First-principles data

Task: estimate the r2SCAN result for N on O's site in amorphous InGaZnO4 of low density (4.75 g/cm³) (charge +1, as N bonded to an O, with O bonded to Ga at 1.85 Å, Zn at 2.03 Å, and N bonded to Ga at 1.96 Å, Zn at 2.02 Å, In at 2.27 Å) (remark: a learned potential made the glass).
Answer: oxygen–nitrogen bond length 1.494 Å, maximum harmonic wavenumber ν̃_max of the defect atoms, host held fixed 854 cm^-1, Bader charge on that O atom -0.90 e and Bader charge on that N atom -0.88 e